First-principles data

| Compound | System | Method | Remark | Log10 of the rate constant of crossing the barrier in s⁻¹ (from the adsorbed state, 300 °C) | Log10 of the rate constant of crossing the barrier in s⁻¹ (from the adsorbed state, 400 °C) |
|---|---|---|---|---|---|
| α-cristobalite SiO2(101) surface with 4.9 single silanol groups/nm² | reaction Ge-O-H* + SiCl4 → Ge-O-SiCl3* + HCl (next cycle's ligand exchange; following O-H* + GeCl4 → O-GeCl3* + HCl and then O-GeCl3* + H2O → O-GeCl2(OH)* + HCl and then O-GeCl2(OH)* + H2O → O-GeCl(OH)2* + HCl and then O-GeCl(OH)2* + H2O → O-Ge(OH)3* + HCl; the grafted Ge is bonded to one O of the surface), 1.63 nm² supercell | transition-state theory on HSE06-D3(BJ)//r2SCAN+rVV10 with a CCSD(T) cluster correction | r2SCAN+rVV10 missed its lab check on barriers; a lower path may exist | 4.1 | 5.3 |